compound  space group  theory  result
NiCu5Al2  P4/mmm  DFT-r2SCAN  average net Bader charge per Ni atom -0.81 e; average net Bader charge per Cu atom -0.53 e; average net Bader charge per Al atom 1.73 e
Ni4Sb3Se5  R3, rhombohedral  DFT-r2SCAN  incompressibility 97 GPa